Calculated properties

sodium orthostannate in P-1, triclinic was studied in r²SCAN, where its electron effective mass for density of states calculations equals 0.42 m_e, its effective DOS N<sub>c</sub> (T = 300 K) equals 6.7e+18 cm⁻³, its splitting between the lowest and second-lowest conduction bands equals 2.13 eV, its effective mass of holes equals 19 m_e, its hole density-of-states effective mass equals 24 m_e and its effective valence band density of states (300 K) equals 3e+21 cm⁻³.

As4 Ca2 Np1 Th1 in P2/m, monoclinic was studied in r2SCAN+rVV10, where its electron effective mass for density of states calculations equals 5.9 m_e, its effective DOS N<sub>c</sub> (T = 300 K) equals 3.6e+20 cm⁻³, its energy separation to the next conduction band of the same spin equals 0.00 eV, its effective mass of holes equals 0.65 m_e, its hole density-of-states effective mass equals 0.71 m_e and its effective valence band density of states (300 K) equals 1.5e+19 cm⁻³.

CsAlH4 in Pnma was studied in r²SCAN, where its electron effective mass for density of states calculations equals 2.4 m_e, its effective DOS N<sub>c</sub> (T = 300 K) equals 9.1e+19 cm⁻³, its splitting between the lowest and second-lowest conduction bands equals 0.00 eV, its effective mass of holes equals 5.3 m_e, its hole density-of-states effective mass equals 12 m_e and its effective valence band density of states (300 K) equals 1.1e+21 cm⁻³.

Sr5Cr2N7 in P-1 was studied in r²SCAN, where its electron effective mass for density of states calculations equals 2.4 m_e, its effective DOS N<sub>c</sub> (T = 300 K) equals 9.4e+19 cm⁻³, its splitting between the lowest and second-lowest conduction bands equals 0.24 eV, its effective mass of holes equals 31 m_e, its hole density-of-states effective mass equals 14 m_e and its effective valence band density of states (300 K) equals 1.3e+21 cm⁻³.

Ni2 Sb2 Sc1 Y1 in Pm, monoclinic was studied in r²SCAN, where its electron effective mass for density of states calculations equals 2.7 m_e, its effective DOS N<sub>c</sub> (T = 300 K) equals 1.1e+20 cm⁻³, its splitting between the lowest and second-lowest conduction bands equals 0.00 eV, its effective mass of holes equals 0.38 m_e, its hole density-of-states effective mass equals 1.1 m_e and its effective valence band density of states (300 K) equals 2.9e+19 cm⁻³.

F6 K1 Rb2 Sb1 in R3, rhombohedral was studied in r²SCAN, where its electron effective mass for density of states calculations equals 7.2 m_e, its effective DOS N<sub>c</sub> (T = 300 K) equals 4.9e+20 cm⁻³, its splitting between the lowest and second-lowest conduction bands equals 0.49 eV, its effective mass of holes equals 13 m_e, its hole density-of-states effective mass equals 25 m_e and its effective valence band density of states (300 K) equals 3.1e+21 cm⁻³.

B1 Cs1 S4 U1 in P2<sub>1</sub>/m, monoclinic was studied in r²SCAN, where its electron effective mass for density of states calculations equals 3.6 m_e, its effective DOS N<sub>c</sub> (T = 300 K) equals 1.7e+20 cm⁻³, its energy separation to the next conduction band of the same spin equals 0.06 eV, its separation between the spin-up and spin-down conduction band minima equals 0.85 eV, its effective mass of holes equals 11 m_e and its hole density-of-states effective mass equals 12 m_e.

La5 Nb2 O12 in C2/m, monoclinic was studied in r²SCAN, where its electron effective mass for density of states calculations equals 12 m_e, its effective DOS N<sub>c</sub> (T = 300 K) equals 1.1e+21 cm⁻³, its energy separation to the next conduction band of the same spin equals 0.24 eV, its effective mass of holes equals 27 m_e, its hole density-of-states effective mass equals 14 m_e and its effective valence band density of states (300 K) equals 1.4e+21 cm⁻³.

Within r²SCAN, Li2Ti2CoRhSi2 in P-4m2 is found to have an electron effective mass for density of states calculations of 5.6 m_e, an effective DOS N<sub>c</sub> (T = 300 K) of 3.3e+20 cm⁻³, a splitting between the lowest and second-lowest conduction bands of 0.00 eV, an effective mass of holes of 1.8 m_e, a hole density-of-states effective mass of 3.3 m_e and an effective valence band density of states (300 K) of 1.5e+20 cm⁻³.

Within r2SCAN+rVV10, Cs2NaLi3Sb2 in Pm is found to have an electron effective mass for density of states calculations of 0.26 m_e, an effective DOS N<sub>c</sub> (T = 300 K) of 3.3e+18 cm⁻³, a splitting between the lowest and second-lowest conduction bands of 0.42 eV, an effective mass of holes of 0.57 m_e, a hole density-of-states effective mass of 1.3 m_e and an effective valence band density of states (300 K) of 3.8e+19 cm⁻³.

F7 O5 V4 in P1, triclinic was studied in r2SCAN+U, where its electron effective mass for density of states calculations equals 6.6 m_e, its effective DOS N<sub>c</sub> (T = 300 K) equals 4.3e+20 cm⁻³, its energy separation to the next conduction band of the same spin equals 0.37 eV, its effective mass of holes equals 6.9 m_e, its hole density-of-states effective mass equals 10 m_e and its effective valence band density of states (300 K) equals 8.4e+20 cm⁻³.

Al1 Ca1 H6 Na1 in F-43m, cubic was studied in r²SCAN, where its electron effective mass for density of states calculations equals 1.2 m_e, its effective DOS N<sub>c</sub> (T = 300 K) equals 3.2e+19 cm⁻³, its splitting between the lowest and second-lowest conduction bands equals 1.50 eV, its effective mass of holes equals 0.60 m_e, its hole density-of-states effective mass equals 1.3 m_e and its effective valence band density of states (300 K) equals 3.7e+19 cm⁻³.

Within r²SCAN, Cd3 Cs2 F8 in C2/m, monoclinic is found to have an electron effective mass for density of states calculations of 0.58 m_e, an effective DOS N<sub>c</sub> (T = 300 K) of 1.1e+19 cm⁻³, a splitting between the lowest and second-lowest conduction bands of 2.88 eV, an effective mass of holes of 9.3 m_e, a hole density-of-states effective mass of 9.8 m_e and an effective valence band density of states (300 K) of 7.7e+20 cm⁻³.

Within r2SCAN+rVV10, C<sub>26</sub>H<sub>26</sub>N<sub>2</sub>S<sub>4</sub> in P1, triclinic is found to have an electron effective mass for density of states calculations of 1.9 m_e, an effective DOS N<sub>c</sub> (T = 300 K) of 6.6e+19 cm⁻³, a splitting between the lowest and second-lowest conduction bands of 0.97 eV, an effective mass of holes of 1.9 m_e, a hole density-of-states effective mass of 2.7 m_e and an effective valence band density of states (300 K) of 1.1e+20 cm⁻³.

Br1 Cr1 Li6 O5 in I-4m2, tetragonal was studied in r2SCAN+U, where its electron effective mass for density of states calculations equals 2.5 m_e, its effective DOS N<sub>c</sub> (T = 300 K) equals 9.7e+19 cm⁻³, its energy separation to the next conduction band of the same spin equals 1.62 eV, its separation between the spin-up and spin-down conduction band minima equals 0.88 eV, its effective mass of holes equals 7.2 m_e and its hole density-of-states effective mass equals 11 m_e.

Within r2SCAN+U, Ca1 F6 Li1 V1 in P312, trigonal is found to have an electron effective mass for density of states calculations of 18 m_e, an effective DOS N<sub>c</sub> (T = 300 K) of 2e+21 cm⁻³, an energy separation to the next conduction band of the same spin of 2.17 eV, a separation between the spin-up and spin-down conduction band minima of 1.23 eV, an effective mass of holes of 47 m_e and a hole density-of-states effective mass of 22 m_e.

Lu4 O12 Zr3 in P-1, triclinic was studied in r²SCAN, where its electron effective mass for density of states calculations equals 2.2 m_e, its effective DOS N<sub>c</sub> (T = 300 K) equals 8.4e+19 cm⁻³, its splitting between the lowest and second-lowest conduction bands equals 0.32 eV, its effective mass of holes equals 6.6 m_e, its hole density-of-states effective mass equals 12 m_e and its effective valence band density of states (300 K) equals 1.1e+21 cm⁻³.

Within r2SCAN+rVV10, C<sub>4</sub>H<sub>12</sub>CoN<sub>2</sub>O<sub>6</sub>S<sub>2</sub> in P2<sub>1</sub>/c, monoclinic is found to have an electron effective mass for density of states calculations of 17 m_e, an effective DOS N<sub>c</sub> (T = 300 K) of 1.8e+21 cm⁻³, an energy separation to the next conduction band of the same spin of 0.97 eV, an effective mass of holes of 19 m_e, a hole density-of-states effective mass of 12 m_e and an effective valence band density of states (300 K) of 1.1e+21 cm⁻³.

Cr1 Mn1 O12 V4 in P1, triclinic was studied in r2SCAN+U, where its electron effective mass for density of states calculations equals 11 m_e, its effective DOS N<sub>c</sub> (T = 300 K) equals 9.1e+20 cm⁻³, its energy separation to the next conduction band of the same spin equals 0.12 eV, its effective mass of holes equals 3.1 m_e, its hole density-of-states effective mass equals 3.5 m_e and its effective valence band density of states (300 K) equals 1.6e+20 cm⁻³.

F8 Ge1 Pb2 in C2/m, monoclinic was studied in r²SCAN, where its electron effective mass for density of states calculations equals 1.8 m_e, its effective DOS N<sub>c</sub> (T = 300 K) equals 5.8e+19 cm⁻³, its splitting between the lowest and second-lowest conduction bands equals 1.17 eV, its effective mass of holes equals 2.6 m_e, its hole density-of-states effective mass equals 6.1 m_e and its effective valence band density of states (300 K) equals 3.8e+20 cm⁻³.

C<sub>12</sub>H<sub>10</sub>Cl<sub>2</sub>N<sub>4</sub>Zn in C2/c, monoclinic was studied in r2SCAN+rVV10, where its electron effective mass for density of states calculations equals 7.3 m_e, its effective DOS N<sub>c</sub> (T = 300 K) equals 5e+20 cm⁻³, its splitting between the lowest and second-lowest conduction bands equals 0.00 eV, its effective mass of holes equals 5.2 m_e, its hole density-of-states effective mass equals 9.2 m_e and its effective valence band density of states (300 K) equals 7e+20 cm⁻³.

Within r2SCAN+rVV10, S6 Sr2 U1 Y1 in P2<sub>1</sub>/c, monoclinic is found to have an electron effective mass for density of states calculations of 5.0 m_e, an effective DOS N<sub>c</sub> (T = 300 K) of 2.8e+20 cm⁻³, an energy separation to the next conduction band of the same spin of 0.00 eV, a hole density-of-states effective mass of 28 m_e, an effective valence band density of states (300 K) of 3.7e+21 cm⁻³ and an energy offset ΔE to the next same-spin valence band of 0.00 eV.

NbSbO5 in C2/c was studied in r²SCAN, where its electron effective mass for density of states calculations equals 1.2 m_e, its effective DOS N<sub>c</sub> (T = 300 K) equals 3.2e+19 cm⁻³, its splitting between the lowest and second-lowest conduction bands equals 0.86 eV, its effective mass of holes equals 1.9 m_e, its hole density-of-states effective mass equals 2.0 m_e and its effective valence band density of states (300 K) equals 7.3e+19 cm⁻³.

Cr3 Mn1 O24 P6 Te2 in P1, triclinic was studied in r2SCAN+U, where its electron effective mass for density of states calculations equals 11 m_e, its effective DOS N<sub>c</sub> (T = 300 K) equals 8.9e+20 cm⁻³, its energy separation to the next conduction band of the same spin equals 0.76 eV, its separation between the spin-up and spin-down conduction band minima equals 0.49 eV, its effective mass of holes equals 22 m_e and its hole density-of-states effective mass equals 11 m_e.